Computed values

ordered KBr0.75Cl0.25 (Imm2) / DFT (r2SCAN) / static dielectric constant 3.8
AgHg2InSe2S2 (Cm) / r²SCAN+SOC / volume 26.8 Å³/atom
AlY3N (Pm-3m), at the lattice parameters of Sc3AlN / DFT (r2SCAN) / density of states within about 0.2 eV of the Fermi level 0.293 states/eV per atom
SnCaKRbO4 (P2/m), (001) in-plane biaxial strain of -1.5% / DFT (PBEsol) / static dielectric constant 11.0
LaPbO2F (P21/m) / DFT (LDA) (remark: doubtful: it includes the strain energy of another functional's geometry) / formation energy -3.01 eV/atom
ordered Ga0.8Al0.2P0.8As0.2 (Imm2) / DFT (PBEsol) / volume 20.7 Å³/atom
Al2CS (P-4m2) / AK13 / hole mass (harmonic mean over directions) 0.610 m_e
Ga3In4P3As4 (R3m), -1.5% uniaxial deformation along [0001] / DFT (r2SCAN) / energy relative to the unstrained cell 2.138 meV/atom / uniaxial stress, positive in tension -1.832 GPa
PtZrSSe3 (P3m1), +2.25% equibiaxial strain in (0001), other strain components zero / HISS+SOC / theoretical band gap 0.91 eV
Cu3As (Pm-3m) / hybrid DFT (HSE06) / lattice constant a 4.593 Å / density 4.550 g/cm³ / mean distance to the nearest neighbour 2.297 Å / mean distance from As to its 6 nearest neighbours 2.297 Å [measured: Cu3As (hexagonal): density = 7.85 g/cm³]
Ga2AsN (Pmc21) / DFT (PBEsol) / density 5.811 g/cm³ / mean distance to the nearest neighbour 2.096 Å / mean distance from N to its 4 nearest neighbours 2.012 Å / mean distance from As to its 4 nearest neighbours 2.411 Å
SnThK2S4 (P2/m) / DFT (PBEsol) / static dielectric constant 22.0